Relaxed structures from a DFT study of an O vacancy near the interface of SiO2 on 4H-SiC(11-20)

They can include metastable forms and reference structures, such as a clean host or a free molecule. Learned potentials proposed many of the starting structures, and made any amorphous part.

A reaction's end (C80H6O56Si106), relaxed in r2SCAN:
248
Lattice="10.6618 0 0 0 10.0772 0 0.455 0.5969 26.1351" pbc="T T T"
C 8.082 2.136 0.53
Si 2.784 0.179 0.633
C 2.778 2.101 0.628
C 4.534 7.093 0.649
C 6.4 9.54 0.617
Si 8.103 0.232 0.714
Si 4.555 5.202 0.715
C 10.032 7.243 0.725
Si 6.327 7.643 0.651
Si 0.983 2.652 0.787
Si 6.309 2.745 0.772
C 0.913 4.55 0.786
C 6.32 4.616 0.82
Si 9.905 5.374 0.785
C 1.068 9.533 0.761
Si 1.155 7.688 0.888
Si 9.001 2.746 2.144
Si 0.111 0.186 2.228
Si 5.437 0.164 2.167
Si 3.678 2.686 2.2
C 3.673 4.569 2.24
C 7.259 7.124 2.211
Si 3.709 7.726 2.245
Si 9.034 7.788 2.225
C 3.665 9.631 2.198
C 9 9.674 2.228
C 0.094 2.069 2.274
C 5.445 2.053 2.26
C 9.015 4.638 2.269
Si 1.9 5.179 2.289
Si 7.238 5.241 2.308
C 1.972 7.048 2.366
C 8.123 2.1 3.726
C 6.352 9.627 3.725
Si 2.796 0.178 3.751
Si 8.122 0.206 3.761
C 2.786 2.07 3.751
Si 1.005 2.691 3.798
Si 6.343 2.693 3.785
C 1.012 4.573 3.818
C 6.344 4.584 3.813
Si 4.574 5.211 3.779
Si 9.906 5.225 3.805
C 4.608 7.11 3.767
C 9.911 7.127 3.774
Si 1.032 7.731 3.82
Si 6.375 7.744 3.759
C 1.023 9.62 3.762
Si 0.135 0.175 5.308
Si 5.466 0.173 5.287
C 0.128 2.065 5.327
C 5.464 2.067 5.318
Si 3.686 2.69 5.297
Si 9.017 2.7 5.295
C 3.69 4.58 5.316
C 9.021 4.587 5.331
Si 1.916 5.21 5.336
Si 7.245 5.215 5.333
C 1.925 7.105 5.34
C 7.256 7.111 5.301
Si 3.703 7.73 5.304
Si 9.027 7.741 5.312
C 3.692 9.619 5.29
C 9.016 9.632 5.298
Si 2.808 0.17 6.837
Si 8.137 0.175 6.842
C 2.805 2.064 6.837
C 8.135 2.069 6.842
C 4.596 7.102 6.834
C 9.924 7.109 6.847
Si 6.37 7.73 6.838
C 1.031 9.617 6.844
C 6.361 9.618 6.829
Si 1.027 2.689 6.859
Si 6.359 2.689 6.856
C 1.033 4.577 6.869
C 6.364 4.578 6.865
Si 4.59 5.208 6.851
Si 9.921 5.212 6.861
Si 1.039 7.729 6.864
C 5.477 2.061 8.395
C 10.805 2.063 8.396
Si 3.7 2.683 8.375
Si 9.03 2.688 8.39
C 3.708 4.572 8.389
C 9.039 4.576 8.395
Si 1.933 5.205 8.399
Si 7.264 5.206 8.395
C 1.937 7.1 8.389
C 7.267 7.101 8.372
Si 3.712 7.722 8.37
Si 9.041 7.727 8.385
C 3.702 9.61 8.372
C 9.03 9.617 8.379
Si 0.146 10.246 8.386
Si 5.478 10.243 8.377
C 2.814 2.052 9.903
C 8.145 2.059 9.935
Si 1.038 2.683 9.933
Si 6.371 2.681 9.939
C 1.054 4.57 9.938
C 6.385 4.57 9.935
Si 4.61 5.198 9.925
Si 9.941 5.201 9.927
C 4.615 7.091 9.89
C 9.944 7.097 9.918
Si 1.055 7.722 9.924
Si 6.389 7.721 9.909
C 1.037 9.613 9.921
C 6.369 9.61 9.914
Si 2.815 10.236 9.914
Si 8.146 10.241 9.921
Si 3.708 2.67 11.432
C 1.957 7.092 11.447
C 7.308 7.093 11.434
Si 3.732 7.702 11.42
C 3.708 9.592 11.45
C 5.484 2.056 11.483
C 10.805 2.067 11.479
Si 9.036 2.68 11.478
C 3.73 4.552 11.463
C 9.065 4.567 11.466
Si 1.961 5.201 11.471
Si 7.288 5.196 11.466
Si 9.077 7.723 11.461
C 9.034 9.612 11.455
Si 5.473 10.241 11.454
Si 10.811 10.246 11.461
C 2.781 2.023 12.908
C 4.682 7.022 12.888
Si 6.416 7.724 12.946
C 8.131 2.034 13.035
Si 1.064 2.709 13.003
Si 6.376 2.673 13.043
C 1.12 4.606 13.043
C 6.42 4.556 13.024
Si 4.638 5.144 13.01
Si 9.985 5.21 12.986
C 9.982 7.095 13.008
Si 1.102 7.728 12.998
C 1.033 9.601 12.989
C 6.338 9.615 12.985
Si 2.797 10.221 12.983
Si 8.117 10.214 12.994
Si 3.611 2.575 14.44
Si 3.883 7.672 14.378
C 10.803 2.026 14.496
Si 9.053 2.699 14.496
C 9.082 4.585 14.515
Si 7.333 5.281 14.503
C 7.295 7.142 14.492
C 2.108 7.201 14.509
Si 9.054 7.687 14.537
C 3.753 9.512 14.476
C 9.028 9.543 14.469
Si 10.741 10.206 14.485
C 5.402 2.021 14.561
C 3.772 4.479 14.604
Si 2.043 5.316 14.587
Si 5.482 10.204 14.576
H 8.547 9.928 15.376
H 2.959 2.038 15.644
O 4.773 7.233 15.712
O 0.583 2.491 15.814
O 1.027 5.101 15.828
O 6.225 9.436 15.832
O 0.607 9.475 15.85
O 3.102 9.453 15.808
O 5.553 2.672 15.871
O 6.485 4.994 15.868
Si 10.078 5.304 15.94
O 9.721 6.909 15.873
Si 1.815 8.393 15.946
Si 5.048 4.256 16.007
Si 6.307 7.786 15.95
O 8.718 2.257 16.073
Si 10.042 2.759 16.938
O 9.797 4.367 17.249
O 1.663 7.583 17.325
O 6.906 7.413 17.409
O 4.467 4.567 17.469
H 10.531 2.01 18.079
H 8.585 2.871 18.736
Si 1.725 7.795 18.923
Si 7.141 8.041 18.887
O 8.603 8.738 18.912
Si 4.556 4.231 19.038
O 5.869 9.014 19.149
O 3.294 8.082 19.18
O 3.767 2.877 19.323
O 0.614 8.921 19.296
O 6.094 4.061 19.502
O 3.777 10.477 19.579
O 1.427 6.479 19.829
Si 4.406 9.037 19.834
O 9.59 0.814 19.875
O 3.826 5.383 19.89
Si 9.803 9.305 19.852
Si 8.991 2.288 20.014
O 7.155 6.971 20.089
Si 3.211 1.711 20.258
O 1.604 1.859 20.293
O 10.098 3.211 20.755
Si 2.499 5.684 20.768
O 7.606 2.297 20.856
Si 6.718 3.645 20.944
Si 0.932 2.951 21.286
O 1.773 4.339 21.287
O 4.539 8.667 21.4
O 9.715 8.788 21.372
O 7.649 4.847 21.455
Si 7.178 6.376 21.59
O 3.637 1.716 21.814
O 5.53 3.425 21.989
O 3.028 6.571 22.027
O 5.693 6.457 22.226
Si 4.386 7.395 22.388
O 8.226 7.077 22.593
Si 4.848 2.185 22.752
O 0.975 2.338 22.796
Si 8.995 8.482 22.775
O 5.85 0.962 22.986
O 7.916 9.604 23.167
Si 7.132 0.707 23.933
O 8.035 2.056 23.947
O 4.359 7.937 23.903
O 10.134 8.36 23.927
O 10.005 3.798 24.056
O 4.357 2.726 24.17
Si 0.824 3.167 24.173
O 2.178 4.073 24.359
O 7.566 4.591 24.439
Si 8.613 3.328 24.758
Si 3.565 3.675 25.176
O 7.429 7.434 25.45
Si 3.937 8.375 25.383
Si 10.294 9.011 25.393
O 6.438 10.507 25.397
O 4.309 5.086 25.529
Si 7.749 5.814 25.514
O 0.961 9.981 25.531
O 3.848 10.012 25.493
O 9.139 10.141 25.528
O 0.734 2.477 25.642
H 5.995 2.916 25.738
O 9.359 5.669 25.686
O 2.452 7.758 25.705
H 1.892 5.54 26.048

A reaction's end (C80H4O56Si106), relaxed in r2SCAN:
246
Lattice="10.6618 0 0 0 10.0772 0 0.455 0.5969 26.1351" pbc="T T T"
C 8.09 2.12 0.523
Si 2.8 0.16 0.616
C 2.823 2.083 0.556
C 6.409 9.523 0.639
Si 8.109 0.217 0.722
Si 1.01 2.632 0.737
Si 4.554 5.196 0.723
C 4.543 7.084 0.667
C 10.039 7.229 0.723
Si 6.334 7.626 0.664
Si 6.317 2.728 0.774
C 0.922 4.53 0.763
C 6.32 4.6 0.818
Si 9.911 5.356 0.778
C 1.08 9.52 0.756
Si 1.166 7.674 0.879
Si 9.013 2.734 2.135
Si 0.119 0.175 2.225
Si 5.439 0.151 2.178
C 0.115 2.06 2.246
Si 3.686 2.671 2.178
C 3.672 4.555 2.242
C 7.261 7.111 2.223
Si 9.038 7.775 2.229
C 3.664 9.622 2.198
C 9.007 9.662 2.234
C 5.451 2.04 2.262
C 9.018 4.625 2.267
Si 1.898 5.163 2.283
Si 7.237 5.227 2.31
Si 3.707 7.717 2.254
C 1.968 7.035 2.368
C 2.784 2.062 3.738
C 8.126 2.091 3.725
C 6.348 9.618 3.738
Si 2.79 0.17 3.752
Si 8.12 0.197 3.767
Si 1.002 2.682 3.79
Si 6.341 2.685 3.789
C 1.005 4.564 3.817
C 6.338 4.575 3.817
Si 4.565 5.201 3.786
Si 9.898 5.215 3.809
C 4.599 7.102 3.78
C 9.903 7.118 3.784
Si 1.024 7.721 3.825
Si 6.368 7.734 3.77
C 1.017 9.612 3.769
Si 0.124 0.17 5.318
Si 5.455 0.168 5.297
C 0.12 2.061 5.33
C 5.454 2.062 5.324
Si 3.674 2.684 5.298
Si 9.007 2.695 5.301
C 3.676 4.575 5.324
C 9.008 4.582 5.338
Si 1.9 5.204 5.344
Si 7.231 5.209 5.343
C 7.241 7.106 5.317
Si 3.688 7.726 5.316
Si 9.013 7.736 5.322
C 3.677 9.615 5.3
C 9.003 9.627 5.31
C 1.909 7.101 5.353
Si 2.788 0.168 6.848
C 2.786 2.063 6.844
C 6.341 9.617 6.845
Si 8.118 0.174 6.855
C 8.118 2.068 6.852
Si 1.007 2.687 6.875
Si 6.339 2.687 6.868
C 1.011 4.575 6.881
C 6.342 4.577 6.876
Si 4.566 5.206 6.864
Si 9.898 5.21 6.873
C 4.572 7.102 6.851
C 9.901 7.108 6.863
Si 1.017 7.728 6.879
Si 6.348 7.728 6.853
C 1.009 9.618 6.863
C 5.45 2.064 8.41
C 10.779 2.066 8.426
Si 3.67 2.685 8.391
Si 9.002 2.69 8.408
C 3.678 4.574 8.403
C 9.01 4.579 8.409
Si 1.902 5.206 8.419
Si 7.233 5.208 8.41
C 1.905 7.104 8.412
C 7.237 7.104 8.392
Si 3.682 7.725 8.388
Si 9.012 7.73 8.401
C 3.673 9.614 8.391
C 9.002 9.62 8.398
Si 5.45 10.246 8.393
Si 10.78 10.249 8.41
C 2.777 2.058 9.925
Si 4.571 5.202 9.942
Si 9.903 5.208 9.944
C 4.577 7.097 9.913
C 9.909 7.104 9.937
Si 1.018 7.73 9.95
Si 6.353 7.727 9.928
C 6.334 9.617 9.937
Si 2.78 10.242 9.936
Si 8.113 10.247 9.942
C 8.111 2.066 9.956
Si 1.002 2.689 9.979
Si 6.333 2.686 9.96
C 1.016 4.576 9.962
C 6.348 4.575 9.951
C 1 9.623 9.957
Si 3.69 7.712 11.444
C 5.436 2.066 11.509
Si 3.655 2.678 11.462
Si 8.992 2.691 11.508
C 3.683 4.56 11.48
C 9.022 4.578 11.482
Si 1.914 5.207 11.501
Si 7.244 5.206 11.483
C 1.914 7.104 11.48
C 7.267 7.103 11.455
Si 9.037 7.734 11.479
C 3.665 9.603 11.476
C 8.995 9.623 11.482
Si 5.433 10.251 11.478
Si 10.77 10.259 11.509
C 10.762 2.08 11.555
C 2.719 2.033 12.945
C 4.639 7.033 12.911
C 6.368 4.568 13.04
Si 4.586 5.156 13.023
Si 9.934 5.226 13.002
C 9.938 7.111 13.024
Si 1.057 7.743 13.034
Si 6.373 7.738 12.966
C 6.297 9.629 13.011
Si 2.751 10.231 13.014
Si 8.077 10.23 13.022
C 8.086 2.051 13.06
Si 1 2.722 13.124
Si 6.325 2.685 13.071
C 1.065 4.618 13.076
C 0.982 9.623 13.052
Si 3.842 7.675 14.405
Si 3.555 2.59 14.467
Si 8.962 2.727 14.546
C 9.024 4.608 14.52
Si 7.276 5.298 14.517
C 2.062 7.199 14.545
C 7.251 7.156 14.51
Si 9.009 7.704 14.549
C 3.71 9.516 14.498
C 8.978 9.558 14.504
C 5.342 2.035 14.595
C 3.711 4.495 14.607
Si 1.979 5.321 14.621
Si 5.436 10.216 14.605
Si 10.69 10.213 14.578
C 10.707 2.034 14.7
H 8.473 9.924 15.407
H 2.851 2.085 15.662
O 4.737 7.249 15.741
O 0.947 5.042 15.847
O 3.042 9.475 15.82
O 5.45 2.693 15.91
O 6.419 5.004 15.876
Si 10.005 5.325 15.947
O 9.7 6.936 15.871
O 0.547 9.43 15.921
O 6.183 9.45 15.859
Si 4.97 4.288 16.006
Si 6.273 7.8 15.973
Si 1.784 8.383 15.982
O 0.303 2.412 16.135
O 8.431 2.365 16.083
Si 9.647 2.836 17.117
O 9.585 4.49 17.278
O 4.337 4.631 17.44
O 6.909 7.428 17.417
O 1.721 7.541 17.35
Si 1.812 7.739 18.947
Si 7.184 8.065 18.888
O 8.66 8.736 18.893
Si 4.596 4.264 18.983
O 5.924 9.058 19.145
O 3.386 8.018 19.205
O 4.078 2.777 19.257
O 6.165 4.348 19.317
O 0.698 8.841 19.335
Si 9.414 2.298 19.433
O 9.836 0.79 19.728
O 3.785 10.408 19.707
Si 9.884 9.278 19.822
O 7.878 2.514 19.906
O 3.816 5.273 19.947
O 1.485 6.44 19.862
Si 4.482 8.994 19.872
O 7.176 7.024 20.111
Si 3.36 1.749 20.248
O 1.77 1.974 20.208
O 10.263 3.254 20.446
Si 6.975 3.68 20.552
Si 2.533 5.665 20.832
Si 0.992 2.975 21.213
O 7.814 4.836 21.298
O 1.776 4.374 21.409
O 4.689 8.578 21.418
O 9.702 8.85 21.364
Si 7.259 6.325 21.564
O 5.957 3.127 21.658
O 3.726 1.89 21.813
O 3.11 6.554 22.063
O 5.78 6.338 22.246
Si 4.5 7.323 22.417
Si 5.047 2.254 22.647
O 8.295 7.039 22.573
O 0.906 2.312 22.704
Si 9.011 8.472 22.764
O 5.838 0.919 23.04
O 7.902 9.553 23.194
O 8.043 2.026 23.937
O 4.45 7.883 23.928
O 10.153 8.362 23.916
Si 7.141 0.671 23.959
O 4.617 3.037 23.983
O 10.018 3.776 24.041
Si 0.834 3.12 24.113
O 2.225 3.976 24.285
O 7.578 4.572 24.429
Si 8.625 3.306 24.744
Si 3.644 3.683 25.089
Si 3.964 8.348 25.384
Si 10.299 8.997 25.39
O 6.447 10.5 25.425
O 4.278 5.122 25.538
Si 7.752 5.795 25.511
O 7.435 7.418 25.46
O 0.967 9.965 25.528
O 3.864 9.987 25.478
O 9.14 10.124 25.533
O 0.752 2.451 25.598
H 5.999 2.895 25.746
O 9.362 5.651 25.682
O 2.471 7.745 25.698
H 1.905 5.533 26.032

A reaction's end (C80H6O56Si106), relaxed in HSE06:
248
Lattice="10.6618 0 0 0 10.0772 0 0.455 0.5969 26.1351" pbc="T T T"
C 8.094 2.119 0.541
Si 2.799 0.155 0.624
C 2.829 2.08 0.565
C 6.411 9.522 0.644
Si 8.111 0.214 0.737
Si 1.018 2.633 0.746
Si 4.558 5.195 0.738
C 4.544 7.081 0.673
C 10.043 7.228 0.73
Si 6.337 7.621 0.675
Si 6.321 2.728 0.787
C 0.927 4.531 0.776
C 6.322 4.598 0.839
Si 9.916 5.356 0.795
C 1.076 9.519 0.756
Si 1.169 7.674 0.89
Si 9.016 2.732 2.144
Si 5.443 0.147 2.182
Si 0.123 0.173 2.23
Si 3.689 2.667 2.183
C 7.266 7.109 2.23
Si 9.043 7.774 2.235
C 3.667 9.62 2.202
C 9.012 9.661 2.243
C 5.453 2.036 2.27
C 0.118 2.058 2.251
C 3.675 4.551 2.252
C 9.021 4.623 2.278
Si 1.902 5.16 2.292
Si 7.243 5.226 2.323
Si 3.71 7.715 2.257
C 1.974 7.033 2.375
C 2.785 2.06 3.739
C 8.128 2.09 3.727
C 6.351 9.617 3.739
Si 2.793 0.169 3.753
Si 8.122 0.197 3.77
Si 1.004 2.681 3.792
Si 6.343 2.683 3.791
C 1.008 4.562 3.822
C 6.341 4.573 3.824
Si 4.569 5.2 3.79
Si 9.903 5.215 3.814
C 4.604 7.101 3.78
C 9.909 7.117 3.785
Si 1.028 7.721 3.827
Si 6.373 7.733 3.772
C 1.021 9.611 3.77
Si 0.126 0.17 5.314
Si 5.456 0.168 5.294
C 0.12 2.06 5.327
C 5.455 2.061 5.322
Si 3.675 2.684 5.295
Si 9.009 2.695 5.3
C 3.678 4.574 5.323
C 9.011 4.582 5.338
Si 1.905 5.204 5.343
Si 7.235 5.209 5.344
C 7.247 7.105 5.315
Si 3.691 7.725 5.312
Si 9.017 7.735 5.32
C 3.68 9.615 5.297
C 9.006 9.627 5.308
C 1.914 7.1 5.351
Si 2.789 0.169 6.841
Si 8.119 0.175 6.848
C 2.786 2.063 6.836
C 8.118 2.069 6.846
C 4.577 7.102 6.844
Si 6.351 7.729 6.846
C 6.343 9.618 6.838
Si 1.008 2.687 6.868
Si 6.34 2.688 6.862
C 1.014 4.576 6.876
C 6.344 4.577 6.872
Si 4.57 5.207 6.858
Si 9.902 5.211 6.867
C 9.906 7.108 6.856
Si 1.02 7.729 6.873
C 1.012 9.618 6.856
C 5.449 2.065 8.399
C 10.779 2.068 8.415
Si 3.671 2.686 8.38
Si 9.003 2.692 8.397
C 3.68 4.575 8.393
C 9.012 4.58 8.398
Si 1.905 5.208 8.409
Si 7.237 5.21 8.4
C 1.91 7.105 8.402
C 7.242 7.105 8.38
Si 3.686 7.726 8.377
Si 9.016 7.731 8.39
C 3.675 9.615 8.38
C 9.005 9.621 8.387
Si 5.451 10.248 8.381
Si 10.781 10.251 8.398
C 2.776 2.06 9.909
C 8.11 2.068 9.941
Si 6.333 2.689 9.944
C 1.018 4.579 9.948
C 6.349 4.578 9.936
Si 4.574 5.205 9.928
Si 9.906 5.21 9.928
C 4.582 7.099 9.898
C 9.913 7.106 9.921
Si 1.022 7.732 9.935
Si 6.356 7.73 9.912
C 1.002 9.625 9.941
C 6.336 9.62 9.92
Si 2.78 10.245 9.92
Si 8.113 10.25 9.925
Si 1.002 2.691 9.966
Si 3.654 2.681 11.442
C 7.272 7.106 11.435
Si 3.693 7.715 11.424
C 5.435 2.069 11.488
C 10.761 2.084 11.536
Si 8.992 2.694 11.488
C 3.684 4.564 11.462
C 9.023 4.581 11.461
Si 1.917 5.21 11.481
Si 7.247 5.209 11.463
C 1.918 7.107 11.462
Si 9.041 7.738 11.458
C 3.667 9.606 11.456
C 8.997 9.626 11.46
Si 5.433 10.255 11.456
Si 10.771 10.263 11.488
C 2.716 2.037 12.921
C 4.644 7.037 12.887
Si 6.375 7.744 12.941
C 8.084 2.055 13.036
Si 6.324 2.688 13.045
C 6.368 4.571 13.014
Si 4.588 5.16 13.001
Si 9.937 5.231 12.974
C 9.944 7.115 12.998
Si 1.061 7.749 13.012
C 0.985 9.629 13.028
C 6.298 9.634 12.985
Si 2.753 10.235 12.991
Si 8.078 10.235 12.995
Si 0.998 2.725 13.102
C 1.068 4.622 13.052
Si 3.559 2.597 14.436
Si 3.849 7.685 14.378
Si 8.964 2.734 14.518
C 9.022 4.615 14.485
Si 7.277 5.306 14.484
C 2.07 7.207 14.521
C 7.253 7.164 14.481
Si 9.011 7.711 14.515
C 3.705 9.526 14.478
C 8.979 9.564 14.475
Si 10.69 10.22 14.549
C 5.345 2.044 14.567
C 3.714 4.501 14.584
Si 1.982 5.331 14.59
Si 5.434 10.223 14.572
C 10.708 2.043 14.681
H 8.473 9.929 15.376
H 2.863 2.093 15.637
O 4.744 7.265 15.712
O 6.421 5.013 15.841
O 0.939 5.064 15.806
O 9.696 6.947 15.835
O 3.044 9.484 15.781
O 6.187 9.461 15.822
O 5.462 2.695 15.861
Si 10 5.34 15.904
Si 6.278 7.815 15.942
O 0.551 9.436 15.886
Si 4.982 4.285 15.977
Si 1.79 8.395 15.956
O 0.3 2.43 16.089
O 8.441 2.378 16.056
Si 9.654 2.861 17.083
O 9.579 4.511 17.234
O 1.732 7.573 17.335
O 4.371 4.607 17.42
O 6.918 7.452 17.385
H 1.745 3.532 18.202
H 1.443 4.211 18.189
Si 1.814 7.758 18.934
Si 7.185 8.053 18.87
O 8.66 8.716 18.911
Si 4.605 4.273 18.973
O 5.933 9.042 19.144
O 3.375 8.07 19.201
O 4.03 2.82 19.288
O 6.17 4.317 19.319
O 0.686 8.833 19.333
Si 9.432 2.318 19.401
O 9.84 0.798 19.628
O 3.864 10.447 19.705
O 1.507 6.451 19.843
Si 9.882 9.297 19.811
O 7.908 2.53 19.907
O 3.853 5.332 19.903
Si 4.495 9.007 19.873
O 7.161 6.988 20.067
Si 3.378 1.752 20.277
O 1.78 1.905 20.262
O 10.297 3.242 20.425
Si 6.989 3.678 20.557
Si 2.562 5.673 20.799
Si 1.016 2.97 21.207
O 7.812 4.846 21.3
O 1.828 4.358 21.351
O 4.679 8.588 21.418
O 9.713 8.947 21.373
Si 7.267 6.341 21.54
O 5.986 3.117 21.67
O 3.753 1.893 21.835
O 3.13 6.544 22.045
O 5.803 6.375 22.247
Si 4.503 7.332 22.415
O 8.323 7.079 22.507
Si 5.069 2.263 22.667
O 0.911 2.353 22.713
Si 9.024 8.507 22.755
O 5.855 0.935 23.074
O 7.904 9.559 23.217
O 4.431 7.881 23.928
O 10.154 8.377 23.917
Si 7.158 0.679 23.987
O 8.063 2.029 23.967
O 4.624 3.054 23.993
Si 0.841 3.14 24.127
O 10.024 3.787 24.069
O 2.232 3.989 24.305
O 7.586 4.57 24.458
Si 8.636 3.31 24.773
Si 3.651 3.687 25.102
Si 3.962 8.345 25.389
Si 10.3 8.998 25.397
O 6.462 10.506 25.45
Si 7.757 5.789 25.538
O 7.435 7.406 25.477
O 0.964 9.967 25.55
O 3.866 9.98 25.491
O 0.765 2.458 25.604
O 4.284 5.12 25.558
O 9.139 10.119 25.55
O 9.365 5.646 25.705
O 2.47 7.747 25.709
H 6.003 2.902 25.755
H 1.908 5.534 26.044

A reaction's end (C80H6O56Si106), relaxed in HSE06:
248
Lattice="10.6618 0 0 0 10.0772 0 0.455 0.5969 26.1351" pbc="T T T"
Si 2.779 0.169 0.649
C 2.781 2.093 0.643
C 8.083 2.131 0.552
C 6.396 9.536 0.626
Si 8.1 0.225 0.735
Si 4.556 5.196 0.737
C 4.533 7.086 0.66
C 10.032 7.237 0.739
Si 6.326 7.634 0.667
Si 0.988 2.649 0.803
Si 6.31 2.741 0.791
C 0.915 4.545 0.806
C 6.32 4.61 0.846
Si 9.906 5.368 0.808
C 1.061 9.527 0.768
Si 1.155 7.683 0.905
Si 0.111 0.18 2.239
Si 5.438 0.156 2.177
Si 3.679 2.678 2.212
Si 9.001 2.74 2.159
C 7.26 7.119 2.223
Si 9.036 7.783 2.238
C 3.665 9.624 2.208
C 9.001 9.668 2.243
C 5.444 2.045 2.273
C 0.094 2.063 2.286
C 3.673 4.562 2.256
C 9.015 4.631 2.287
Si 1.901 5.172 2.304
Si 7.24 5.236 2.327
Si 3.709 7.721 2.255
C 1.974 7.041 2.38
C 8.122 2.094 3.736
C 6.352 9.622 3.733
Si 2.796 0.172 3.759
Si 8.121 0.201 3.771
C 2.785 2.064 3.759
Si 1.004 2.685 3.807
Si 6.342 2.687 3.794
C 1.012 4.566 3.83
C 6.344 4.578 3.826
Si 4.575 5.206 3.79
Si 9.908 5.22 3.817
C 4.61 7.105 3.774
C 9.913 7.121 3.783
Si 1.033 7.726 3.83
Si 6.376 7.738 3.768
C 1.023 9.615 3.77
Si 0.135 0.17 5.312
Si 5.466 0.169 5.29
C 0.126 2.06 5.332
C 5.462 2.061 5.324
Si 3.685 2.685 5.301
Si 9.017 2.695 5.3
C 3.691 4.575 5.322
C 9.021 4.582 5.338
Si 1.918 5.205 5.342
Si 7.247 5.21 5.341
C 1.928 7.1 5.346
C 7.259 7.106 5.306
Si 3.704 7.725 5.308
Si 9.028 7.736 5.317
C 3.692 9.614 5.294
C 9.016 9.627 5.303
Si 2.807 0.166 6.836
Si 8.136 0.171 6.843
C 2.802 2.059 6.837
C 8.133 2.064 6.843
C 4.598 7.098 6.834
C 9.926 7.104 6.848
Si 6.371 7.726 6.839
C 1.031 9.613 6.845
C 6.361 9.614 6.829
Si 1.026 2.684 6.86
Si 6.358 2.685 6.857
C 1.033 4.572 6.871
C 6.364 4.574 6.868
Si 4.591 5.204 6.853
Si 9.922 5.208 6.863
Si 1.04 7.725 6.865
C 5.475 2.057 8.392
C 10.803 2.059 8.393
Si 3.699 2.68 8.371
Si 9.029 2.684 8.387
C 3.708 4.568 8.387
C 9.039 4.572 8.393
Si 1.934 5.202 8.397
Si 7.265 5.203 8.393
C 1.939 7.096 8.387
C 7.27 7.097 8.369
Si 3.713 7.719 8.367
Si 9.042 7.724 8.383
C 3.702 9.607 8.368
C 9.03 9.613 8.375
Si 5.477 10.24 8.372
Si 10.806 10.243 8.382
C 2.811 2.049 9.896
C 8.142 2.056 9.928
Si 1.037 2.68 9.927
Si 6.369 2.678 9.931
C 1.054 4.567 9.932
C 6.385 4.567 9.929
Si 4.611 5.195 9.918
Si 9.942 5.199 9.92
C 4.617 7.088 9.883
C 9.947 7.094 9.911
Si 1.056 7.72 9.918
Si 6.39 7.718 9.902
C 1.037 9.61 9.913
C 6.369 9.607 9.906
Si 2.814 10.233 9.906
Si 8.144 10.238 9.912
Si 3.707 2.668 11.42
C 1.96 7.09 11.437
C 7.311 7.091 11.424
Si 3.734 7.7 11.41
C 3.708 9.59 11.438
C 9.034 9.61 11.442
Si 5.472 10.24 11.441
Si 10.809 10.245 11.449
C 5.481 2.054 11.471
C 10.802 2.065 11.469
Si 9.033 2.677 11.467
C 3.73 4.55 11.453
C 9.065 4.565 11.455
Si 1.962 5.199 11.46
Si 7.289 5.195 11.456
Si 9.079 7.721 11.45
C 2.778 2.021 12.892
C 4.685 7.021 12.873
Si 6.417 7.724 12.932
C 8.128 2.032 13.019
Si 1.061 2.707 12.988
Si 6.373 2.671 13.027
C 1.121 4.605 13.029
C 6.42 4.555 13.01
Si 4.639 5.143 12.996
Si 9.986 5.209 12.97
C 9.986 7.093 12.993
Si 1.105 7.727 12.985
C 1.034 9.599 12.972
C 6.337 9.614 12.968
Si 2.797 10.219 12.967
Si 8.116 10.212 12.978
Si 3.612 2.579 14.417
Si 3.887 7.676 14.36
C 9.027 9.541 14.45
C 5.401 2.026 14.543
C 10.805 2.028 14.483
Si 9.055 2.7 14.474
C 9.081 4.586 14.494
Si 7.332 5.283 14.485
C 7.296 7.144 14.476
C 2.112 7.202 14.496
Si 9.056 7.685 14.517
C 3.746 9.517 14.464
Si 10.739 10.206 14.462
C 3.773 4.481 14.586
Si 2.045 5.319 14.568
Si 5.477 10.207 14.552
H 8.549 9.926 15.357
H 2.962 2.048 15.626
O 4.777 7.246 15.693
O 0.577 2.492 15.784
O 5.555 2.672 15.834
O 6.48 4.998 15.847
O 1.027 5.105 15.804
O 9.72 6.906 15.849
O 6.226 9.445 15.803
O 0.607 9.473 15.823
O 3.099 9.46 15.775
Si 10.079 5.305 15.913
Si 6.308 7.799 15.93
Si 1.817 8.4 15.928
O 8.721 2.26 16.048
Si 5.05 4.251 15.985
Si 10.043 2.765 16.909
O 9.8 4.37 17.22
O 1.668 7.612 17.319
O 6.906 7.445 17.392
O 4.476 4.546 17.451
H 10.524 2.018 18.054
H 8.614 2.953 18.738
Si 1.708 7.812 18.918
Si 7.125 8.052 18.88
O 8.581 8.75 18.942
Si 4.55 4.233 19.023
O 3.269 8.106 19.197
O 5.849 9.013 19.15
O 3.763 2.883 19.319
O 0.588 8.923 19.291
O 6.08 4.07 19.506
O 3.779 10.493 19.586
O 9.583 0.849 19.808
O 1.418 6.492 19.819
Si 4.392 9.05 19.843
O 3.808 5.39 19.853
Si 9.789 9.34 19.85
Si 9.002 2.323 19.999
O 7.129 6.962 20.059
Si 3.217 1.726 20.267
O 1.614 1.874 20.315
Si 2.496 5.699 20.748
O 7.614 2.322 20.836
O 10.107 3.214 20.775
Si 6.72 3.662 20.939
Si 0.942 2.97 21.299
O 1.773 4.36 21.28
O 7.642 4.87 21.448
O 4.526 8.687 21.408
O 9.719 8.889 21.392
Si 7.178 6.4 21.569
O 3.659 1.736 21.816
O 5.55 3.434 22
O 3.04 6.577 22.004
O 5.705 6.497 22.227
Si 4.383 7.41 22.389
O 8.246 7.114 22.535
Si 4.86 2.203 22.763
O 0.991 2.369 22.811
Si 8.998 8.516 22.776
O 5.857 0.983 23.016
O 7.903 9.606 23.203
O 4.335 7.933 23.909
O 10.127 8.372 23.936
Si 7.134 0.716 23.964
O 8.045 2.054 23.981
O 10.008 3.796 24.085
O 4.355 2.747 24.174
Si 0.829 3.178 24.195
O 2.177 4.084 24.392
O 7.572 4.585 24.471
Si 8.62 3.327 24.79
Si 3.566 3.677 25.196
Si 3.929 8.367 25.395
Si 10.291 9.008 25.408
O 6.444 10.514 25.426
Si 7.752 5.804 25.546
O 7.429 7.418 25.473
O 3.846 10.001 25.512
O 4.312 5.08 25.555
O 0.956 9.976 25.558
O 9.136 10.133 25.553
O 0.744 2.477 25.657
O 9.359 5.657 25.715
O 2.448 7.754 25.723
H 5.995 2.918 25.753
H 1.891 5.538 26.068
